DFT results

HISS gives the oxygen interstitial (O_i) in the vicinity of the SiO2–4H-SiC(11-20) interface (on the a-SiO2 side, 0.8 Å from interface 1, bonds to Si: 2 at charge +1, 2 at charge -2) (remark: one site in one model; shallow levels aren't counted; its rebonding leaves an atom further out short of a bond; the defect moves or rebonds away from this site; a charge may be bound only by the small cell; its depth differs with its charge) a thermodynamically stable charge state with EF at the 4H-SiC valence band maximum of 1 e and a stable charge state for EF at the 4H-SiC conduction band minimum of -2 e.